Compound & Symmetry & Method & Result \\
\hline
CrBaCsF$_6$ & P6$_3$mc & r2SCAN+U & heat of formation -3.47 eV per atom \\
La3Al & I4/mmm & DFT-PBE & heat of formation -0.17 eV per atom \\
Be$_7$Se$_4$S$_3$ & P6$_3$ & DD-RSH-CAM with spin-orbit coupling & theoretical smallest vertical gap relative to the band gap E$_g$, both from DD-RSH-CAM 0.48 eV \\
SnCo$_2$Hf$_2$ & P4/mbm & DFT (r2SCAN) & volume per atom 16.9 Å3/atom \\
nickel(II) tellurite (NiTeO$_3$) & R-3 & r2SCAN+rVV10 & ρ$_{calc}$ 5.50 g/cc; cohesive energy E$_c$ 4.35 eV per atom \\
Cu$_2$LaKAs$_2$ & P-3m1 & DFT (LDA) & ρ$_{calc}$ 5.81 g/cc; density of states at the Fermi energy 0.175 per eV per atom \\
IrTaSi & F-43m & DFT-PBE & heat of formation -0.72 eV per atom \\
ZrMg$_2$Se$_4$ & Cmmm & DFT (r2SCAN) & heat of formation -1.48 eV per atom \\